DFT results

Task: estimate the r2SCAN+rVV10 result for K3Se2S (P-62m).
Answer: avg. Bader charge (K) 0.80 e, avg. Bader charge (Se) -0.80 e and avg. Bader charge (S) -0.81 e